Calculated properties

* BaPbHf2O6 (space group P4/mmm), biaxial ε∥ = -0.8%, (001) plane: PBEsol cell volume per atom 13.9 Å³ per atom
* rocksalt HfN (space group Fm-3m): MS2 elastic stiffness c44 123.2 GPa, Poisson's ratio from the Hill-averaged bulk and shear moduli 0.260, longitudinal wave speed cL in a polycrystal 6.073 km/s, vt (polycrystal) 3.457 km/s, Debye temperature from elastic constants 508.9 K [experimental value: C44 150 GPa (rock salt), Poisson's ratio 0.25 (cubic), Debye temperature 421 K (calorimetric)]
* HfVNb2N4 (space group P2/m), -1.6% biaxial strain in the (100) plane: PET-OMAD-S (machine-learned potential) strain energy Es 6.613 meV per atom, average in-plane normal stress (+ tensile, − compressive) -6.122 GPa
* InBSb2 (space group P-4m2), biaxial ε∥ = +1%, (001) plane: PET-OMAD-S (machine-learned potential) cell volume per atom 25.5 Å³ per atom